Calculations on diffusion of the Ir vacancy along the metastable form of the coincidence interface of IrAl(110) with O-terminated α-quartz SiO2(0001) (matched at 10:6 surface cells, rotated by 0°, SiO2 strained by 1.4% and -0.6%) with RPBE (remark: the same calculation in r2SCAN missed its lab check; an idealized interface; the clean interface may be only metastable) yield a segregation energy relative to the same defect in bulk IrAl (negative = favourable) of -0.99 eV.
With RPBE, we obtain for diffusion of the interstitial N along the Σ3 (111)[1-10] symmetric tilt grain boundary in CsCl-type IrAl (remark: not checked against measurements) a segregation energy relative to the same defect in bulk IrAl (negative = favourable) of -2.22 eV.
With RPBE, we obtain for diffusion of the Ir self-interstitial along the coincidence interface of IrAl(110) with Ta-terminated WC-type TaN(0001) (matched at 9:16 surface cells, rotated by 5.9°, TaN strained by -0.4% and -4.2%) (remark: the same calculation in r2SCAN missed its lab check; an idealized interface) a segregation energy relative to the same defect in bulk IrAl (negative = favourable) of -3.42 eV.